LuTe in Fm-3m, on the lattice of LuSe by DFT (PBEsol) => DOS near EF (about ±0.2 eV) 0.408 states/eV per atom, average electron speed at the Fermi level 9.942 10⁵ m/s, Hill-averaged shear modulus GH 44.17 GPa, Young's modulus E in the Hill approximation 122.0 GPa, second-order elastic constant C11 446.5 GPa, second-order elastic constant C12 33.56 GPa
trigonal Te in P3121 by PET-OMat-S+D3(BJ) (machine-learned potential) => bulk modulus 34 GPa [observed: bulk modulus 23 GPa (measurement temperature between 1 and 300 K)]
Cr3TiLi4O8 in C2/m by PBE+U => a-axis lattice constant 10.18 Å, b-axis lattice constant 5.958 Å, unit cell dimension c 5.945 Å, conventional-cell β 124.9 degrees
MoW2O9 in Cmmm by PET-MAD-S 1.6 (machine-learned potential) (remark: without LO-TO splitting) => top zone-centre optical mode 925 cm^-1
TaNbLi2O6 in R3 by PW91 (remark: doubtful: it includes the strain energy of another functional's geometry) => heat of formation -2.70 eV per atom
CsNaGeCl6 in F-43m by DFT (PBEsol) => average electron effective mass 0.46 m₀
silicon dioxide (SiO2) in Fddd by DFT (PBE) => calculated band gap 5.75 eV [observed: SiO2 (phase not stated): band gap 9.0 eV (indirect)]
wurtzite SiGe in P63mc by DFT (PBEsol) => Hill-averaged shear modulus GH 57.13 GPa, Young's modulus E in the Hill approximation 138.9 GPa, structural energy difference relative to the P3m1 form 11.16 meV per atom, ν_VRH 0.216, estimated Vickers hardness (empirical correlation) 8.626 GPa
Ti2LaKO6 in Pmm2, uniaxial strain ∥ [001]: -1.2% by DFT (PBE) => maximum distance from Ti to its first-shell neighbors 2.100 Å, average transverse strain 0.232 %
NiCoPt2Si8 in R3m by SevenNet-l3i5 (machine-learned potential) => lowest optical phonon frequency at Γ (imaginary shown as negative) 30.17 cm^-1
zinc-blende aluminium phosphide in F-43m, uniaxial strain ∥ [110]: +1.2% by GFN1-xTB (tight binding) => lowest optical phonon frequency at Γ (imaginary shown as negative) 361.1 cm^-1
PdAu7 in Fm-3m by DFT (LDA) (remark: doubtful: it includes the strain energy of another functional's geometry) => heat of formation 0.02 eV per atom
TiZrSr2O6 in Amm2, initial symmetry: Cm (No. 8) by DFT (PBEsol) => average volume per atom 13.1 Å^3/atom
GeSi2 in P-3m1, uniaxial strain ∥ [1-100]: +2.4% by rSCAN => average volume per atom 21.3 Å^3/atom
SnWO5 in Pmma, -2.4% biaxial strain in the (001) plane by rev-vdW-DF2 => average volume per atom 14.9 Å^3/atom
NaCrO2 in C2/m, -3% biaxial strain in the (001) plane by mBJ => hole eff. mass (directional harmonic avg.) 3.073 m₀, highest spin moment of any atom 2.707 Bohr magnetons
ZrTiTa2Si2 in Amm2 by DFT (PBEsol) (remark: doubtful: it includes the strain energy of another functional's geometry) => heat of formation -0.29 eV per atom
Al5GaP6 in Cm, under biaxial strain of +3% in the (100) plane, other dimensions fixed by DFT (LDA) => calculated band gap 1.42 eV
Zn2Mg5S7 in Immm by DFT (PBEsol) => average electron effective mass 0.48 m₀
Ga7P4Sb3 in Cm, under biaxial strain of -0.75% in the (001) plane by DFT (PBE) (remark: doubtful: the gap is so narrow that the bands may be crossed or inverted) => calculated band gap 0.13 eV
SnZrHfSe6 in P3m1 by PET-OMat-S+D3(BJ) (machine-learned potential) (remark: without LO-TO splitting) => top zone-centre optical mode 262 cm^-1
Na2GeSnO4 in P-6m2 by MACE-MPA-0 (machine-learned potential) => lowest optical phonon frequency at Γ (imaginary shown as negative) -30.35 cm^-1
SnGeSe2 in P4/mmm by DFT (PBEsol) => D_calc 6.056 g/cc, average nearest-neighbour interatomic distance 2.881 Å, a-axis lattice constant 4.077 Å, unit cell dimension c 5.763 Å, average distance from the Se site to its 6 nearest neighbors 2.882 Å
Al2InSc3N6 in C2, uniaxial strain ∥ [001]: -2% by DFT (r2SCAN) => average electron effective mass 0.49 m₀
FeS, sheet, on the lattice of FeSe by DFT (PBEsol) (remark: doubtful; without LO-TO splitting) => top zone-centre optical mode 408 cm^-1
SnPbSi4Ge6 in Pm, -1.5% biaxial strain in the (010) plane by DFT (PBE) => DOS near EF (about ±0.4 eV) 0.055 states/eV per atom, strain energy per atom 4.827 meV per atom, half-trace of the in-plane stress tensor (compression negative) -2.078 GPa
TiWAlC in P-6m2, P-6m2 order with 33% unlike pairs by DFT (LDA) => DOS near EF (about ±0.4 eV) 0.477 states/eV per atom, ΔE relative to the P-3m1 configuration -67.57 meV per atom
La3Cs3Si2Cl4 in Cc by DFT (r2SCAN) => hole eff. mass (directional harmonic avg.) 1.952 m₀
SiGe2N4 in P21/m by DFT (PBEsol) => average volume per atom 11.7 Å^3/atom
MoWNbSi6 in Fmm2, under biaxial strain of +2.4% in the (001) plane by DFT (PBEsol) => DOS near EF (about ±0.2 eV) 0.299 states/eV per atom, strain energy per atom 24.31 meV per atom, half-trace of the in-plane stress tensor (compression negative) 11.38 GPa
Cs2SeBr6 in Fm-3m, +2.4% uniaxial strain along [111], other dimensions held by DFT (PBEsol) (remark: without LO-TO splitting) => top zone-centre optical mode 219 cm^-1
Al2GaInO6 in R3, under biaxial strain of +2% in the (0001) plane by DFT (PBE) => strain along the (0001) plane normal -1.270 %